Calculations on the band of the bend of OH bonded to Hf and Si (one mode per cell) at the reacting site before the step O-H* + O-HfI3* → (O)2HfI2* + HI (earlier: HfI4 binds at O-H and loses I as HI) on a-SiO2 with 4.1 surface OH sites per nm² (supercell cross-section 1.5 nm²) with DFT-PBEsol (remark: not checked against measurements; one small patch, and a learned potential made the glass; rough, from few k-points) yield an infrared band strength per cell, summed over the two in-plane axes of 73 km/mol.
With r²SCAN+rVV10, we obtain for the band of the scissor of CH2 bonded to C and Ir (mixed with the antisymmetric deformation of CH3 bonded to Pt; one mode per cell) at the reacting site after the step Pt(MeCp)Me3 → C9H15Pt* + H* (Pt(MeCp)Me3 dissociates at a C-H bond of the ring's methyl) on Ir(111), with a quarter layer of O in fcc hollows (2×2) (1.0 nm² cell) (remark: such values missed their lab check in r2SCAN+rVV10; the product may have lower forms) a harmonic wavenumber of 1446 cm^-1 and a ν̃_harm with H replaced by ²H of 1049 cm^-1.
With DFT-r2SCAN, we obtain for C_O with added H near the a-HfO2/a-InGa3Zn2O8 interface (z = 6.8 Å into amorphous InGa3Zn2O8, with z = 0 at interface 2) (remark: one site in one model; one charge is only metastable; the glass itself may hold the carrier; includes a wider rearrangement of the stack; the same calculation in HSE06 missed its lab check) a Fermi level above the amorphous InGa3Zn2O8 VBM at which charge states +1 and 0 have equal formation energy of 2.20 eV.
With PBE0-D3(BJ)//ωB97X-D3(BJ), we obtain for the gas-phase dissociative ionization e⁻ + Sc(OAc)3 → Sc(OAc)2 + OAc⁺ (rearranged) + 2 e⁻ (remark: not checked against measurements) a minimum energy thermochemically required for the reaction at 0 K of 13.39 eV.